First-principles data

stage-1 C$_{6}$Li by PBEsol + Boltzmann transport (remark: the same calculation in r2SCAN missed its lab check) → electrical resistivity due to phonon scattering at 673 K, current along a 12.3 μΩ·cm, ρ$_{ph}$ along the c axis at 673 K 79.3 μΩ·cm, direction-averaged phonon-limited resistivity at 673 K 17.2 μΩ·cm
B$_{2}$Mo$_{3}$ [P4/mbm, tetragonal] by PBEsol + Boltzmann transport (remark: the same calculation in r2SCAN missed its lab check) → electrical resistivity due to phonon scattering at 673 K, current along a 45.0 μΩ·cm, ρ$_{ph}$ along the c axis at 673 K 72.7 μΩ·cm, direction-averaged phonon-limited resistivity at 673 K 51.5 μΩ·cm